compound; system; functional; remark; result
GaN(0001), with NH2 on three in four of the top Ga atoms and NH3 on the rest, after adsorbing 7.6 HCl per nm²; 1.05 nm² cell; r2SCAN+rVV10; "a rebuilt layer, which a real surface needn't reach; the polar slab has an unscreened field"; "mean Bader charge (added H bonded to 1 N) 0.43 e; mean H-N bond length (added H bonded to 1 N) 1.027 Å"
initially bare ZrN(100), after adsorbing 2.4 O per nm²; 0.84 nm² cell; r2SCAN+rVV10; a rebuilt layer, which a real surface needn't reach; "mean Bader charge (added O bonded to 2 Zr) -1.22 e; mean O-Zr bond length (added O bonded to 2 Zr) 1.996 Å"
platinum (111) surface, bare before adsorption, with 5.0 × 10¹⁴ Br atoms/cm² adsorbed; periodic surface cell, 0.80 nm² in area; r2SCAN+rVV10; r2SCAN+rVV10's magnetism here may be an artefact; "mean Bader charge (added Br bonded to 3 Pt, in an fcc hollow) -0.20 e; mean Br-Pt bond length (added Br bonded to 3 Pt, in an fcc hollow) 2.623 Å"
fluorinated anatase TiO2(101), with 5.2 terminal F and 5.2 bridging F per nm², after adsorbing 3.4 HF per nm²; 1.16 nm² cell; r2SCAN+rVV10; a rebuilt layer, which a real surface needn't reach; "mean Bader charge (added H bonded to 1 O) 0.67 e; mean H-O bond length (added H bonded to 1 O) 0.983 Å"